Calculated properties

| Crystal | System | Theory | Remark | Classical capture barrier from the configuration-coordinate curves (electron capture at charge +5) [eV] | Marcus capture barrier (electron capture at charge +5) [eV] |
|---|---|---|---|---|---|
| m-hafnium oxide | point defect P(O), on the O site with 4 Hf neighbours at a mean 2.20 Å, net spin 0 μB at charge +5 and 1 μB at charge +4, in a metastable form at charge +5 | HISS | it has rearranged away from the named sites; one charge is never the lowest (negative U); an unsure charge correction; the carrier moves to other atoms on the way, and a lower barrier may exist; one vibration describes it poorly; such barriers missed their lab check, and real ones can be far lower | 1.17 | 0.18 |